We ran B2GP-PLYP-D3(BJ)//ωB97X-D3(BJ) on H atom elimination from SiHFCl2 upon gas-phase electron capture to leave the SiFCl2⁻ anion (remark: not checked against measurements) and found that its thermochemical threshold energy at 0 K is 1.20 eV.